clean (111) surface of iridium, surface Ir atom (bonded to H and 9 Ir, and to B of the adsorbate; 0.1 Å above the adsorbate-free surface's top heavy atom; one of 2 alike) beside reacted B2H6 (split into B2H3 (on Ir) and 3 × H (on Ir)), coverage 0.98 per nm²; RPBE ΔSCF on r2SCAN+rVV10 geometries (remark: its lab check passed, but had no case like this; other products may be lower); iridium 4f7/2 electron binding energy below the Fermi level after calibration against a single experimental peak 60.56 eV; ΔBE(Ir 4f7/2) vs. the substrate peak -0.24 eV